HSE06 predicts that V_N in β-Si3N4 (space group P6_3/m) (charge 0, spin 1/2, on the N site with 3 Si at a mean 1.73 Å, about Cs symmetry, nucleus: N with 3 Si at 1.73 Å, 1.73 Å from the atom with the most spin) has a ¹⁴N isotropic hyperfine coupling constant of 29.1 MHz, an axial part b of the ¹⁴N hyperfine interaction (A∥ = a_iso + 2b) of 3.57 MHz, an e²Qq/h (¹⁴N) of -2.19 MHz, an electric field gradient asymmetry parameter of 0.09, a net unpaired spin inside the atomic Voronoi polyhedron of 0.073 electrons and an atomic s spin population ρs (PAW sphere) of 0.010 electrons. HSE06 predicts that a Fe_Ga-V_Ga pair in GaN (charge -3, spin 5/2, about C1 symmetry, nucleus: N with 3 Ga at 1.91 to 1.94 Å and 1 Fe at 2.03 Å, 2.03 Å from the atom with the most spin) has a ¹⁴N isotropic hyperfine coupling constant of 6.20 MHz, an axial part b of the ¹⁴N hyperfine interaction (A∥ = a_iso + 2b) of 1.03 MHz, an e²Qq/h (¹⁴N) of -1.00 MHz, an electric field gradient asymmetry parameter of 0.27, a net unpaired spin inside the atomic Voronoi polyhedron of 0.126 electrons and an atomic s spin population ρs (PAW sphere) of 0.011 electrons.